Simulation summary

AlCo (P3m1) was studied in PBEsol+DMFT, where its largest long-lived d-shell local moment in the paramagnetic state equals 0.979 Bohr magnetons and its max. d-shell μ_inst equals 1.685 Bohr magnetons.

Within PBEsol+DMFT, Cd substituting for Ni in FePt2Ni (P4/mmm) (12.5% Cd) is found to have a largest long-lived d-shell local moment in the paramagnetic state of 2.832 Bohr magnetons and a max. d-shell μ_inst of 2.983 Bohr magnetons.

RhFe2Zr3 (P4/mmm) was studied in PBEsol+DMFT, where its largest long-lived d-shell local moment in the paramagnetic state equals 0.587 Bohr magnetons, its max. d-shell μ_inst equals 1.793 Bohr magnetons and its m*/m_band equals 1.695.

Within PBEsol+DMFT, Ti6C5 (C2/m) is found to have a largest long-lived d-shell local moment in the paramagnetic state of 0.063 Bohr magnetons, a max. d-shell μ_inst of 1.508 Bohr magnetons and a m*/m_band of 1.083.

A neutral vanadium vacancy defect (site 1 of 3) in V3MoSe8 (Pm) (supercell size: 24 atoms) was studied in PBEsol+DMFT, where its largest long-lived d-shell local moment in the paramagnetic state equals 0.432 Bohr magnetons and its max. d-shell μ_inst equals 1.854 Bohr magnetons.

Substitutional chromium on the vanadium site in CsCl-type RuV (25% Cr-doped) was studied in PBEsol+DMFT, where its largest long-lived d-shell local moment in the paramagnetic state equals 2.534 Bohr magnetons and its max. d-shell μ_inst equals 3.055 Bohr magnetons.

Within PBEsol+DMFT, substitutional zinc on the aluminum site in AlFe2B2 MAB phase (20% Zn-doped) is found to have a largest long-lived d-shell local moment in the paramagnetic state of 0.691 Bohr magnetons and a max. d-shell μ_inst of 1.774 Bohr magnetons.

Within PBEsol+DMFT, Ru2BaO6 (P-31m) is found to have a largest long-lived d-shell local moment in the paramagnetic state of 0.726 Bohr magnetons and a max. d-shell μ_inst of 1.825 Bohr magnetons.

Within PBEsol+DMFT, Fe2MnSnN (P4/mmm) (remark: doubtful: the result may owe much to the strain of another method's geometry) is found to have a largest long-lived d-shell local moment in the paramagnetic state of 1.811 Bohr magnetons and a max. d-shell μ_inst of 2.567 Bohr magnetons.

A neutral iridium vacancy defect (4-fold site) in Ir3MnLa2Si4 (P-4m2) (supercell size: 30 atoms) was studied in PBEsol+DMFT, where its largest long-lived d-shell local moment in the paramagnetic state equals 3.249 Bohr magnetons and its max. d-shell μ_inst equals 3.457 Bohr magnetons.

Within PBEsol+DMFT, HgCr2O4 (Fd-3m) is found to have a largest long-lived d-shell local moment in the paramagnetic state of 2.938 Bohr magnetons and a max. d-shell μ_inst of 3.072 Bohr magnetons.

A neutral As vacancy in Zr6CoAs2 (P31m) (27-atom cell) was studied in PBEsol+DMFT, where its largest long-lived d-shell local moment in the paramagnetic state equals 0.116 Bohr magnetons and its max. d-shell μ_inst equals 1.455 Bohr magnetons.

A substitutional vanadium atom in Ge (P-3m1) (site fraction 1/36) was studied in PBEsol+DMFT, where its largest long-lived d-shell local moment in the paramagnetic state equals 3.043 Bohr magnetons and its max. d-shell μ_inst equals 3.340 Bohr magnetons.

Within PBEsol+DMFT, V2Hf2C3 (C2/m) is found to have a largest long-lived d-shell local moment in the paramagnetic state of 0.119 Bohr magnetons, a max. d-shell μ_inst of 1.735 Bohr magnetons and a m*/m_band of 1.138.

FePt3 (P4/mmm) was studied in PBEsol+DMFT, where its largest long-lived d-shell local moment in the paramagnetic state equals 2.914 Bohr magnetons and its max. d-shell μ_inst equals 3.052 Bohr magnetons.

Within PBEsol+DMFT, BaVNiAsP (C2221) is found to have a largest long-lived d-shell local moment in the paramagnetic state of 0.923 Bohr magnetons, a max. d-shell μ_inst of 2.070 Bohr magnetons and a m*/m_band of 1.879.

the Co3Mo2Si4(010) surface (Imm2) (5.8 Å thick) was studied in PBEsol+DMFT, where its largest long-lived d-shell local moment in the paramagnetic state equals 0.211 Bohr magnetons, its max. d-shell μ_inst equals 1.838 Bohr magnetons and its m*/m_band equals 1.205.

CaV4O10 (Pm) was studied in PBEsol+DMFT, where its largest long-lived d-shell local moment in the paramagnetic state equals 0.989 Bohr magnetons and its max. d-shell μ_inst equals 1.611 Bohr magnetons.

Within PBEsol+DMFT, the Ni4Ir(110) surface (I4/m) (11.9 Å thick) is found to have a largest long-lived d-shell local moment in the paramagnetic state of 0.437 Bohr magnetons, a max. d-shell μ_inst of 1.059 Bohr magnetons and a m*/m_band of 1.737.

Within PBEsol+DMFT, a neutral yttrium vacancy defect in Pd5YTe (P4/mmm) (supercell size: 28 atoms) is found to have a largest long-lived d-shell local moment in the paramagnetic state of 0.020 Bohr magnetons and a max. d-shell μ_inst of 0.680 Bohr magnetons.

The (10-10) surface of Cs2SrMnBr6 (P-3m1) (13.3 Å film) was studied in PBEsol+DMFT, where its largest long-lived d-shell local moment in the paramagnetic state equals 4.878 Bohr magnetons and its max. d-shell μ_inst equals 4.890 Bohr magnetons.

Within PBEsol+DMFT, the ZrCuF6(001) surface (C2/m) (8.3 Å thick) is found to have a largest long-lived d-shell local moment in the paramagnetic state of 0.974 Bohr magnetons and a max. d-shell μ_inst of 0.990 Bohr magnetons.

Within PBEsol+DMFT, a neutral arsenic vacancy defect in Ru2MnAs (P4/mmm) (supercell size: 32 atoms) is found to have a largest long-lived d-shell local moment in the paramagnetic state of 3.465 Bohr magnetons and a max. d-shell μ_inst of 3.655 Bohr magnetons.

Within PBEsol+DMFT, Sn substituting for Nb in TaNbC2 (P-6m2) (1 in 8) is found to have a largest long-lived d-shell local moment in the paramagnetic state of 0.083 Bohr magnetons and a max. d-shell μ_inst of 1.661 Bohr magnetons.